Simulation summary

A C atom (in C2H7NSi; bonded to 3 H and N; one of 2 alike) of the adsorbed product of the step O-SiH(NMe2)2* + H → O-SiH(NMe2)* + HNMe2 (earlier: SiH(NMe2)3 binds at O-H and loses NMe2 as HNMe2) on silanol-terminated SiO₂ (α-cristobalite, (101) face) with 4.9 single ≡Si–OH sites per nm² (θ = 0.61 nm⁻²) was studied in r2SCAN+rVV10 (remark: the product may have lower forms), where its distance from C to its nearest bonded H neighbour equals 1.09 Å, its maximum bond distance r_max(C–H) equals 1.10 Å, its C–N bond length equals 1.47 Å and its vertical position with respect to the top non-H surface atom prior to adsorption equals 1.6 Å.
Within r2SCAN+rVV10, a C atom (bonded to 3 H and C; one of 2 alike) of intact adsorbed ZnEt2 on β-Si3N4(0001) with 6.0 NH2 and 6.0 NH per nm² (coverage 0.67 per nm²) is found to have a distance from C to its nearest bonded H neighbour of 1.09 Å, a maximum bond distance r_max(C–H) of 1.10 Å, an internuclear distance of the carbon-carbon bond of 1.54 Å and a vertical position with respect to the top non-H surface atom prior to adsorption of 3.0 Å.
Within r2SCAN+rVV10, a C atom (bonded to 2 H and 2 C; one of 2 alike) of intact adsorbed 3-hexyne on adsorbate-free Mo(110) (θ = 0.89 nm⁻²) is found to have a distance from C to its nearest bonded H neighbour of 1.09 Å, a maximum bond distance r_max(C–H) of 1.12 Å, a minimum C–C bond length of 1.51 Å, a max. C-C bond distance of 1.52 Å and a vertical position with respect to the top non-H surface atom prior to adsorption of 2.8 Å.
A C atom (in C13H17HfO; bonded to 3 H and O) of reacted Hf(MeCp)2Me(OMe) (split into C13H17HfO (on Ru) and CH3 (on Ru)) on bare Ru(0001) (coverage 0.63 per nm²) was studied in r2SCAN+rVV10 (remark: other products may be lower), where its distance from C to its nearest bonded H neighbour equals 1.09 Å, its maximum bond distance r_max(C–H) equals 1.10 Å, its C–O bond length equals 1.41 Å and its vertical position with respect to the top non-H surface atom prior to adsorption equals 3.0 Å.